Simulation summary

Q: What does r2SCAN ΔSCF give for a zirconium-for-cadmium substitution (ZrCd) in zinc-blende CdTe (F-43m) (charge +2, atom: Cd with 4 Te at 2.81 to 2.98 Å, 4.7 Å from the defect) (remark: such values missed their lab check, which had only other elements)?
A: The ΔEB(Cd 3d) relative to the perfect crystal is 0.57 eV, the initial-state term of ΔEB(Cd 3d) (defective minus perfect crystal) is 0.58 eV and the final-state term of the Cd 3d CLS (referenced to the defect-free bulk) is -0.01 eV.

Task: estimate the r2SCAN ΔSCF result for a pair made of a cadmium-for-gallium substitution and an oxygen-for-phosphorus substitution (CdGa–OP) in cubic GaP (charge 0, atom: Cd with 3 P at 2.50 Å and 1 O at 2.59 Å, part of the defect) (remark: such values missed their lab check, which had only other elements; one k-point can split like atoms by about 0.3 eV).
Answer: Cd 3d XPS chemical shift vs. Cd on the Ga site (q = -1) 0.82 eV, Cd 3d BE shift due to initial-state effects, relative to the Cd-on-Ga defect at q = -1 0.60 eV and final-state component of the Cd 3d CLS (vs. Cd_Ga with q = -1) 0.22 eV